Computed values

Formula  Symmetry  Case  Theory  Remark  Result
aluminum arsenide  F-43m  in tension along [221], other stresses relaxed  r2SCAN  -  transverse strain (perpendicular to the load and to [1-10], at 1% tensile strain) -0.4 %; transverse strain (perpendicular to the load and to [1-10], at 2.5% tensile strain) -0.9 %; transverse strain (perpendicular to the load and to [1-10], at 5% tensile strain) -1.8 %; transverse strain (perpendicular to the load and to [1-10], at 7.5% tensile strain) -2.7 %; transverse strain (perpendicular to the load and to [1-10], at 10% tensile strain) -3.7 %; transverse strain (perpendicular to the load and to [1-10], at 12.5% tensile strain) -4.6 %
β-Ga2O3 (C2/m) with Ta on 4.17% of the Ga sites (1.6×10²¹ cm⁻³)  -  periodic array of neutral dopants, site beside 6 O, at the undoped r2SCAN lattice, site symmetry m, no spin-orbit coupling  r2SCAN  not checked against measurements  shift of the valence band edge on doping (aligned at the host's cores) -0.078 eV; spectral weight kept by the valence band edge 94 %; share of the valence band edge on Ta 0.0 %; spin splitting of the valence band edge (minority minus majority) 0.001 eV; shift of the conduction band edge on doping (aligned at the host's cores) 0.012 eV; spectral weight kept by the conduction band edge 90 %
Mo at the Σ9 (114)[1-10] symmetric tilt grain boundary in fcc Rh  -  substituting for Rh on the boundary plane, one solute atom per 1.23 nm²  r2SCAN  this method missed its lab check  segregation energy from a substitutional site in bulk Rh (negative if bound) -0.04 eV
nickel interstitial in hydrogenated SiCN glass, 21 at.% hydrogen  -  charge +3, mean over cells' lowest sites  r2SCAN  the glass is a bond-switching model; the guest binds to a flaw of the glass in some cells; charge or spin leaves the guest in some cells  Bader charge of Ni 0.42 e; net spin moment 1 μB
the reaction cyclo[CH(SiH3)CHCHCHCH]* → cyclo[CH(SiH2)CHCHCHCH]* + H* on Ni/Si-terminated NiSi(010) (axes b < a < c)  -  -  RPBE//rev-vdW-DF2  not checked against measurements  reaction energy (each species adsorbed separately) -0.42 eV
Si-C scission of SiF3-C2H5 by F⁻ in water, modelling a low-k film before or after plasma exposure  -  3 further explicit waters, etchant at 1 mol/L, associative path  DLPNO-CCSD(T)/CBS//B3LYP-D4 plus ωB97M-V/SMD solvation  this method missed its lab check  Gibbs energy of the reactant complex relative to the separated reactants (25 °C) 38.3 kJ/mol; Gibbs energy of the first transition state relative to the separated reactants (Si-F forms and Si-O forms, 25 °C) 96.3 kJ/mol; Gibbs energy of the intermediate relative to the separated reactants (adduct, 25 °C) 29.5 kJ/mol; Gibbs energy of the second transition state relative to the separated reactants (Si-C breaks and H transfer, 25 °C) 133.8 kJ/mol; Gibbs energy of the product complex relative to the separated reactants (25 °C) -110.5 kJ/mol
indium zinc oxide (amorphous, 1 In per 3 Zn)  -  O atom (bonded to 1 In and 3 Zn; 2.41 Å from the defect) at an O vacancy holding two H (charge 0; as two H on metals; the missing O was bonded to 3 In and 1 Zn; nearest metals In at 1.7 Å, Zn at 2.3 Å, In at 2.4 Å, In at 2.7 Å and In at 3.6 Å)  HSE06 on r2SCAN geometries  such values missed their lab check; a learned potential made the glass  quadrupole coupling C_Q of ¹⁷O 3.14 MHz
gallium- and vanadium-doped TiO2 anatase (1 Ga and 1 V in place of titanium in 16 formula units)  -  lowest arrangement found, stress-free, space group P1, the ideal anatase cell's axes a ≤ b  r2SCAN+rVV10  not checked against measurements  lattice constant a 3.762 Å; lattice constant b 3.776 Å; lattice constant c 9.521 Å; volume per formula unit 33.82 Å³; largest deviation of a cell angle from 90° 0.3 degrees
the gas-phase silylation Ta((CH3)3CN)(N(CH3)2)3 + SiHCl3 → Ta((CH3)3CN)(N(CH3)2)2(SiCl3) + HN(CH3)2  -  -  r2SCAN-D4//ωB97X-D3(BJ)  not checked against measurements  reaction enthalpy at 298 K 46.0 kJ/mol
rutile tin dioxide  -  substitutional Se impurity at the O site, neutral, Se relaxed off the site, 1e20 defects/cm³  r2SCAN + T-matrix and Boltzmann transport  this method missed its lab check  mean phonon-defect scattering rate from the mass change alone (1.5 THz) 0.26 ns⁻¹; mean phonon-defect scattering rate from the mass change alone (2 THz) 0.99 ns⁻¹; mean phonon-defect scattering rate from the mass change alone (3 THz) 24 ns⁻¹; mean phonon-defect scattering rate from the mass change alone (4 THz) 15 ns⁻¹; mean phonon-defect scattering rate from the mass change alone (6 THz) 24 ns⁻¹; mean phonon-defect scattering rate from the mass change alone (8 THz) 27 ns⁻¹
oxidation of the Si–C bond in Si(OH)2F-CH3 (a cluster model of a low-k organosilicate dielectric) by aqueous H2SO5  -  3 further explicit waters, etchant at 1 mol/L, its parts already together, multistep oxidation  ωB97M-V/SMD//B3LYP-D4  this method missed its lab check; probably too high, as this functional overestimates saddles with a long O-O bond  electronic energy of the second transition state relative to the separated reactants (C-O forms, Si-C breaks, O-O breaks and H transfer) 91.2 kJ/mol
gallium phosphide  F-43m  P recoil, bonded to 4 Ga, 144-atom cell at 0 K, kicked along [-0.2 -1 -0.57], 29° from pointing at a bonded neighbour, on a line that passes 1.1 Å from the Ga atom 2.1 Å ahead, one trajectory after a recoil of 20.6 eV  r2SCAN molecular dynamics  may be off, as a trajectory didn't conserve energy well  distance of the struck atom from its site (at 4 fs) 0.45 Å; distance of the struck atom from its site (at 5.04 fs) 0.56 Å; distance of the struck atom from its site (at 8.38 fs) 0.89 Å; distance of the struck atom from its site (at 12.45 fs) 1.20 Å; distance of the struck atom from its site (at 17.02 fs) 1.47 Å; distance of the struck atom from its site (at 25.97 fs) 1.99 Å
H diffusion along the coincidence interface of Cu(111) with two sheets of graphene  -  matched at 12:13 surface cells, rotated by 16.1°, graphene strained by -1.5% and -1.5%  RPBE+D4  the same calculation in r2SCAN missed its lab check; an idealized interface  energy of the substitutional H above the most stable state of H there 1.23 eV; energy of the interstitial H above the most stable state of H there 0.00 eV
oxygen-assisted abstraction CH3OH* + O* → CH3O* + OH* on Mo(110) precovered with 6.2 O per nm²  -  1.12 nm² cell  r2SCAN+rVV10//rev-vdW-DF2  not checked against measurements  reaction energy (each species adsorbed separately) -0.62 eV
a single Zn adatom on 4H-SiC(0001), with one H on each top Si atom  -  unreacted with the surface  HSE06+D3(BJ)//r2SCAN+rVV10  the same calculation in r2SCAN+rVV10 missed its lab check  binding energy against the free atom (positive if bound) 0.24 eV
trimolybdenum silicide  Pm-3n  vacancy-mediated K diffusion, on Mo's site, paired with a vacancy of Mo  r2SCAN  not checked against measurements; activation energies built on it missed their lab check  migration barrier (along [010]) 4.33 eV; upper bound on the migration barrier (in all three dimensions) 4.87 eV; top of the highest hop in which the guest moves (above the lowest guest-vacancy pair) 4.33 eV
bare Co(0001) surface  -  O atom (in C5MoO5; bonded to C; one of 3 alike) of the adsorbed product of the step Mo(CO)6 → Mo(CO)5* + CO*, coverage 1.19 per nm²  r2SCAN+rVV10  the product may have lower forms  bond length O-C 1.14 Å; height above the adsorbate-free surface's top heavy atom 3.6 Å
O–P bond cleavage in adsorbed PO on Pt(111), leaving O* and P*  -  -  harmonic transition-state theory on optB88-vdW//rev-vdW-DF2  the same calculation in rev-vdW-DF2 missed its lab check on barriers  log10 of the forward rate constant in s⁻¹ (200 °C) -10.2; log10 of the forward rate constant in s⁻¹ (300 °C) -6.2; log10 of the forward rate constant in s⁻¹ (400 °C) -3.4; log10 of the backward rate constant in s⁻¹ (300 °C, per site at unit coverages) 3.4
amorphous Ga2O3  -  O atom (neighbours Ga at 1.88 Å (which has 5 O), Ga at 1.91 Å (6 O), Ga at 1.93 Å (4 O), Ga at 2.32 Å (5 O); 2.46 Å from the defect) at interstitial H (charge -1; as H on metal; nearest metals Ga at 1.6 Å, Ga at 2.8 Å, Ga at 2.9 Å, Ga at 3.0 Å and Ga at 3.2 Å)  LAK on r2SCAN geometries  such values missed their lab check; a learned potential made the glass; usually not the lowest form at this charge  quadrupole coupling C_Q of ¹⁷O 2.02 MHz; field-gradient asymmetry η 0.84
gallium zinc oxide (amorphous, 1 Ga per 5 Zn)  -  Zn atom (bonded to 4 O; 3.79 Å from the defect) at an O vacancy (charge 0; the missing O was bonded to 1 Ga and 2 Zn; nearest metals Zn at 1.6 Å, Zn at 1.6 Å, Ga at 1.6 Å, Zn at 3.2 Å and Zn at 3.4 Å)  r2SCAN  not checked against measurements; a learned potential made the glass; with the core hole its sign may differ  initial-state Zn 1s binding-energy shift (relative to its element's mean in the defect-free film) -0.04 eV; initial-state Zn 1s binding-energy shift (relative to the same atom without the defect) 0.05 eV
reactant complex of the gas-phase protolysis Rh(acac)(cod) + H2O2 → Rh(OOH)(cod) + Hacac  -  singlet; Hacac: acetylacetone (enol), acac: acetylacetonate, cod: 1,5-cyclooctadiene  ωB97X-D3(BJ)  -  entropy at 298 K and 1 bar relative to the separated reactants -146.5 J/(mol K); total Hirshfeld charge on the first reactant's atoms 0.09 e
tantalum trialuminide  I4/mmm  (101) cleavage, D022 structure, cut between atomic planes 0.87 Å apart, with Al outermost on both sides  r2SCAN  not checked against measurements; r2SCAN probably overstates the clean faces' magnetism  relaxed work of separation (both faces together, in the 1×1 cell) 4.60 J/m²; rigid work of separation (both faces together, unrelaxed) 4.68 J/m²; peak traction (in rigid separation) 28.5 GPa; opening at the peak traction 0.64 Å; rigid work of separation per broken bond 0.52 eV
H2 adsorbed on fluorinated wurtzite ZnO(10-10), with 11.9 F per nm²  -  coverage 0.75 per nm², intact  RPBE-D3//r2SCAN+rVV10  not checked against measurements; the surface is metastable, as it has a lower form  adsorption energy (negative if bound) -0.10 eV
reaction Ni(CO)4* → Ni(CO)3* + CO* on Ni-terminated δ-Ni2Si(100) (axes b < a < c) precovered with 2.9 N(CH3)2 per nm²  -  1.05 nm² cell  harmonic transition-state theory on optB88-vdW//rev-vdW-DF2  the same calculation in rev-vdW-DF2 missed its lab check on clean surfaces' barriers; the layer rearranges into a higher form than its reference, and a lower one may exist; an adsorbed state may be short-lived; it may split as it lands; the saddle is mainly another motion than the bond's breaking; may be too fast, as any rise to the separated fragments isn't counted  log10 of the forward rate constant in s⁻¹ (200 °C) 12.6; log10 of the forward rate constant in s⁻¹ (300 °C) 12.6; log10 of the forward rate constant in s⁻¹ (400 °C) 12.6
amorphous In-Zn oxide (In:Zn = 1:2)  -  O atom (bonded to 2 In and 2 Zn; to 2 In and 3 Zn without the defect; 3.41 Å from the defect) at an O vacancy holding two H (charge 0; as two H on metals; the missing O was bonded to 2 In and 2 Zn; nearest metals In at 2.1 Å, Zn at 2.2 Å, Zn at 2.4 Å, In at 2.8 Å and Zn at 3.0 Å)  HSE06 on r2SCAN geometries  such values missed their lab check; a learned potential made the glass; includes a lasting rearrangement of the glass  quadrupole coupling C_Q of ¹⁷O 1.79 MHz
monoclinic HfO2  P21/c  Sc on Hf's site next to Ti on Hf's site, charge 0, spin 1/2, about C1 symmetry, nucleus: O with 2 Hf at 2.15 to 2.23 Å and 1 Sc at 2.19 Å, with the most spin  HSE06  a lower, rearranged state exists  principal ¹⁷O hyperfine value (smallest in size) 74.8 MHz; principal ¹⁷O hyperfine value (middle in size) 75.6 MHz; principal ¹⁷O hyperfine value (largest in size) -285 MHz; core-polarization part of the isotropic ¹⁷O hyperfine coupling 102 MHz
a 5-atom Mg cluster on α-cristobalite SiO2(101) with 4.9 F per nm²  -  unreacted with the surface  rev-vdW-DF2  the same calculation in r2SCAN+rVV10 missed its lab check; the flat form may be barely stable, or a saddle; the flat form isn't level  energy of the heaped or upright form less the flat-lying form -0.47 eV
amorphous InGaZnO_x (In/Ga/Zn molar ratio 2/1/1)  -  Zn atom (bonded to 4 O; 3.10 Å from the defect) at an O vacancy (charge +2; the missing O was bonded to 1 In and 2 Ga; nearest metals Ga at 1.7 Å, Ga at 2.2 Å, In at 2.3 Å, Zn at 3.1 Å and In at 3.3 Å)  r2SCAN  such values missed their lab check; a learned potential made the glass; includes a lasting rearrangement of the glass  quadrupole coupling C_Q of ⁶⁷Zn 45.6 MHz; field-gradient asymmetry η 0.46
indium gallium oxide (amorphous, 1 In per 5 Ga)  -  O atom (bonded to 3 Ga at 1.83 to 1.93 Å), defect-free, quenched sample 6  HSE06 on r2SCAN geometries  such values missed their lab check; a learned potential made the glass  quadrupole coupling C_Q of ¹⁷O 5.40 MHz
amorphous InGaZnO_x (In/Ga/Zn molar ratio 1/1/2)  -  Zn atom (bonded to 4 O; 2.49 Å from the defect) at an O vacancy holding two H (charge 0; as two H on metals; the missing O was bonded to 1 In, 1 Ga and 2 Zn; nearest metals In at 2.1 Å, Zn at 2.1 Å, Zn at 2.1 Å, Ga at 2.5 Å and Zn at 3.4 Å)  r2SCAN  such values missed their lab check; a learned potential made the glass  quadrupole coupling C_Q of ⁶⁷Zn -16.6 MHz; field-gradient asymmetry η 0.54
amorphous In-Ga-Zn oxide (In:Ga:Zn = 1:2:1)  -  Ga atom (bonded to 5 O; 3.79 Å from the defect) at interstitial H (charge -1; as H on metal; nearest metals Zn at 1.6 Å, Zn at 1.8 Å, Zn at 2.9 Å, In at 3.3 Å and Ga at 3.5 Å)  LAK on r2SCAN geometries  such values missed their lab check; a learned potential made the glass; usually not the lowest form at this charge; includes a lasting rearrangement of the glass  quadrupole coupling C_Q of ⁷¹Ga 34.1 MHz
cubic Y2O3  Ia-3  Ga migration by the vacancy mechanism, path: the lowest for long-range travel, on Y's site, paired with a vacancy of Y, charge -3  HSE06  a rival form or path lies close; not checked against measurements  migration volume (positive if pressure raises the barrier) 9.5 Å³; slope of the migration barrier with tensile biaxial strain in the (001) plane (minimum over orientations) -158 meV/%; slope of the migration barrier with tensile biaxial strain in the (001) plane (maximum over orientations) 45 meV/%; slope of the migration barrier with tensile strain under uniaxial stress along [110] (minimum over orientations) -89 meV/%; slope of the migration barrier with tensile strain under uniaxial stress along [110] (maximum over orientations) 125 meV/%